First-principles data

Task: estimate the r2SCAN with HSE06 band edges result for Mo in an interstitial position in GaP (gallium(III) phosphide) (under the most favourable growth conditions for the dopant, Δμ_Mo = -0.47 eV relative to the elemental phase) (remark: a lower state may be missing; the defect may not keep this charge in a larger cell; not checked against measurements).
Answer: formation energy (charge -1, Fermi level at VBM) 6.72 eV

Q: What does HSE06 ΔSCF give for an Al atom (bonded to 4 O at 1.68 to 1.81 Å; 4.1 Å into the amorphous Al2SiO5 from the interface at the N face (000-1) of GaN) in a stack of Al2SiO5 on GaN(0001) (remark: atoms' shifts narrowly missed their lab check; one small model of the interface; the frozen core made Al's shifts 12% off in test molecules)?
A: The Al 2p XPS peak shift towards higher binding energy from the average position inside the amorphous Al2SiO5 is -0.45 eV.

Task: estimate the ωB97X-D3(BJ) result for the gas-phase abstraction Ir(acac)(CO)2 + OH → Ir(CH3C(O)CHC(CH2)O)(CO)2 + H2O (acac: acetylacetonate).
Answer: Hirshfeld charge of Ir in the first product 0.09 e, distance between the newly bonded O and H atoms in the second product 0.96 Å, Mayer bond order of the second product's new oxygen–hydrogen bond 1.00 and Hirshfeld charge on O in the second product -0.33 e

Task: estimate the ωB97X-D3(BJ) result for the product complex of the gas-phase reaction Hf(CH3O)(MeCp)2(CH3) + Si(OH)(NH2)3 → Hf(OSi(NH2)3)(CH3O)(MeCp)(CH3) + MeCpH (singlet; second reactant: a molecular model of a silanol on nitride; surface modeled: silicon nitride; MeCpH: 1-methylcyclopentadiene).
Answer: ΔS with respect to the free reactants at 298 K and 1 bar -165.6 J/(mol K) and q_Hirshfeld (first reactant fragment) 0.19 e

Q: What does ωB97M-V/SMD//B3LYP-D4 give for the second intermediate in the aqueous cleavage of the Si-Si bond of Si(SiH3)(OH)F-SiH3 (a cluster model of silicon) by F⁻ (3 further explicit waters, etchant at 1 mol/L, associative path; at this point: with the bond broken and a new group on the center)?
A: The IAO charge on the central Si atom is 1.64 e and the IAO charge q(Si) of the leaving atom is -0.29 e.

Task: estimate the r2SCAN-D4/SMD//B3LYP-D4 with 12 explicit outer waters result for the complexation equilibrium [Cu(H2O)6]²⁺ + SO4²⁻ ⇌ [Cu(SO4)(H2O)5] + H2O in water (ligand, in any protonation state: sulfate) (remark: the same calculation in ωB97M-V/SMD missed its lab check; the method's mean absolute error on like measurements is 1.9 log units).
Answer: log10 of the stability constant at 25 °C 6.0

Q: What does HSE06 give for a pair made of H in an interstitial position and H in an interstitial position in rhombohedral lanthanum aluminum oxide (lowest-energy structure taken separately for each charge) (remark: rough, as the host's stress is far from linear; not checked against measurements)?
A: The pressure coefficient of ε(+2/0) − EV is -1 meV/GPa and the pressure coefficient of the depth of the (+2/0) charge transition level below the conduction band edge is -8 meV/GPa.

Q: What does scalar-relativistic MP2 give for a single gas-phase pair of neutral Ne and Si atoms (state: lowest found, energy reference: free atoms) (remark: not checked against measurements)?
A: The energy relative to the separated atoms at R = 1.4 Å is 5.225 eV, the energy relative to the separated atoms at R = 1.5 Å is 3.625 eV, the energy relative to the separated atoms at R = 1.6 Å is 2.570 eV, the energy relative to the separated atoms at R = 1.8 Å is 1.339 eV, the energy relative to the separated atoms at R = 2 Å is 0.701 eV and the energy relative to the separated atoms at R = 2.2 Å is 0.354 eV.

Task: estimate the RPBE//r2SCAN+rVV10 result for the reaction CH3* + H* → CH4(g) (recombinative desorption) at two bonded surface atoms (Si-CH3 and Si-H) on Si(110) surface with all other surface sites capped by H (surface cell area 1.25 nm²) (remark: not checked against measurements).
Answer: ΔE_rxn (separated products) 1.31 eV, reaction energy, final state = products on the surface before desorption 1.44 eV and desorption energy of the volatile product -0.13 eV

Task: estimate the LDA result for wurtzite GaN with La on 16.7% of the cation sites ((0001) film at +3% biaxial strain, one quasi-random Ga40La8N48 cell, uniform polarization reversal through the layered hexagonal structure) (remark: the same calculation in r2SCAN+rVV10 missed its lab check; real films switch at far lower fields).
Answer: homogeneous-switching coercive field from the path's steepest slope, forward 31.3 MV/cm and intrinsic Ec from the steepest slope of the path (backward) 31.3 MV/cm

Task: estimate the PBEsol result for TiO2 (rutile) (single-domain (111) film, -1% epitaxial strain, C2/m phase, parent rutile axes a ≤ b, T = 0 K, fixed strain) (remark: the same calculation in r2SCAN+rVV10 missed its lab check; functionals disagree over twofold along one direction; its symmetry isn't settled; undoped rutile TiO2 comes out much too soft).
Answer: lowest principal value of the static dielectric constant κ 188, middle eigenvalue of the static dielectric tensor 272 and static dielectric constant κ along the highest-permittivity principal axis 710

Task: estimate the CCSD(T)//PBE0-D3(BJ) result for the gas-phase reaction ZnCl(OiPr) → ZnCl + OiPr (remark: not checked against measurements).
Answer: BDE_298 375.8 kJ/mol